DFT results

crystal; case; theory; zero-point correction to the activation barrier (from the adsorbed state) [eV]; zero-point correction to the transition-state energy (relative to the separated reactants) [eV]; zero-point correction to the adsorption energy before reaction [eV]; zero-point correction to the reaction energy (from the separated reactants to the product) [eV]
H/Ge(110) surface, H-covered everywhere but the reaction site; reaction SiH2Cl2(g) → SiH2Cl* + Cl* (dissociative adsorption) at two bonded surface atoms (bare Ge and bare Ge), 1.36 nm² cell; r2SCAN+rVV10; -0.02; 0.00; 0.01; 0.02